Na2PtC2 (space group P-3m1) by HSE06 with spin–orbit coupling → a-axis electrical conductivity per relaxation time σ/τ of the undoped material at 300 K 1.3e-05 ×10¹⁸ per Ω m s, a-axis electrical conductivity per relaxation time σ/τ of the undoped material at 600 K 0.016 ×10¹⁸ per Ω m s, a-axis electrical conductivity per relaxation time σ/τ of the undoped material at 900 K 0.22 ×10¹⁸ per Ω m s, undoped conductivity σ along lattice vector c divided by scattering time τ at 300 K 6.1e-05 ×10¹⁸ per Ω m s, undoped conductivity σ along lattice vector c divided by scattering time τ at 600 K 0.078 ×10¹⁸ per Ω m s, undoped conductivity σ along lattice vector c divided by scattering time τ at 900 K 1.1 ×10¹⁸ per Ω m s
InGaTe3 (space group Cc) by r2SCAN with spin–orbit coupling (remark: The undoped crystal's own electrons and holes change the coefficient by 10 μV/K or more up to 10¹⁸ per cm³ at 900 K, and the second set's often at heavier doping and lower temperature too. Those values hang on the gap, and on giving electrons and holes the same relaxation time. r2SCAN usually makes a gap too narrow. HSE06 gives these bands a gap of 1.18 eV) → relaxation-time-normalized electrical conductivity of the undoped crystal along its most conductive axis at 600 K 0.0030 ×10¹⁸ per Ω m s, relaxation-time-normalized electrical conductivity of the undoped crystal along its most conductive axis at 900 K 0.084 ×10¹⁸ per Ω m s, undoped electrical conductivity over relaxation time along the second principal axis at 600 K 0.0012 ×10¹⁸ per Ω m s, undoped electrical conductivity over relaxation time along the second principal axis at 900 K 0.035 ×10¹⁸ per Ω m s, intrinsic conductivity per relaxation time σ/τ at 600 K along the least conductive axis 0.00083 ×10¹⁸ per Ω m s, intrinsic conductivity per relaxation time σ/τ at 900 K along the least conductive axis 0.025 ×10¹⁸ per Ω m s
Sr2MgSbAs (space group Cmc21) by HSE06 with spin–orbit coupling → a-axis electrical conductivity per relaxation time σ/τ of the undoped material at 900 K 0.0031 ×10¹⁸ per Ω m s, σ_b/τ (undoped, 900 K) 0.00042 ×10¹⁸ per Ω m s, undoped conductivity σ along lattice vector c divided by scattering time τ at 900 K 0.00089 ×10¹⁸ per Ω m s
BaSn2S3 (space group P21/m) by HSE06 with spin–orbit coupling → relaxation-time-normalized electrical conductivity of the undoped crystal along its most conductive axis at 900 K 0.00012 ×10¹⁸ per Ω m s, undoped electrical conductivity over relaxation time along the second principal axis at 900 K 4.8e-05 ×10¹⁸ per Ω m s, intrinsic conductivity per relaxation time σ/τ at 900 K along the least conductive axis 3.1e-05 ×10¹⁸ per Ω m s
Li2Si (space group R-3m) by HSE06 with spin–orbit coupling → ratio of electrical conductivity to relaxation time at 300 K without doping 390 ×10¹⁸ per Ω m s, ratio of electrical conductivity to relaxation time at 600 K without doping 390 ×10¹⁸ per Ω m s, ratio of electrical conductivity to relaxation time at 900 K without doping 390 ×10¹⁸ per Ω m s
AgInTeSe (space group I212121) by r2SCAN with spin–orbit coupling (remark: The undoped crystal's own electrons and holes change the coefficient by 10 μV/K or more up to 10¹⁸ per cm³ at 600 K and up to 10¹⁹ at 900 K, and the second set's often at heavier doping and lower temperature too. Those values, of which some even have their sign reversed, hang on the gap, and on giving electrons and holes the same relaxation time. r2SCAN usually makes a gap too narrow. HSE06 gives these bands a gap of 0.81 eV) → ratio of electrical conductivity to relaxation time at 300 K without doping 0.00075 ×10¹⁸ per Ω m s, ratio of electrical conductivity to relaxation time at 600 K without doping 0.081 ×10¹⁸ per Ω m s, ratio of electrical conductivity to relaxation time at 900 K without doping 0.47 ×10¹⁸ per Ω m s
Ba3Ag2Te4 (space group C2/m) by HSE06 with spin–orbit coupling → ratio of electrical conductivity to relaxation time at 900 K without doping 7.7e-05 ×10¹⁸ per Ω m s
Ba5Sb2O2 (space group P4/mmm) by r2SCAN with spin–orbit coupling (remark: The undoped crystal's own electrons and holes change the coefficient by 10 μV/K or more up to 10¹⁸ per cm³ at 600 K and up to 10¹⁹ at 900 K, and the second set's often at heavier doping and lower temperature too. Those values hang on the gap, and on giving electrons and holes the same relaxation time. r2SCAN usually makes a gap too narrow. HSE06 gives these bands a gap of 0.68 eV) → ratio of electrical conductivity to relaxation time at 300 K without doping 0.00012 ×10¹⁸ per Ω m s, ratio of electrical conductivity to relaxation time at 600 K without doping 0.027 ×10¹⁸ per Ω m s, ratio of electrical conductivity to relaxation time at 900 K without doping 0.22 ×10¹⁸ per Ω m s